DFT results

Within r2SCAN, an upper bound, Ti3ZnBi2Sr2O12 (R3, no. 146) is found to have a ferroelectric double-well depth of 38.9 meV per atom and an energy barrier for polarization reversal of 38.9 meV per atom.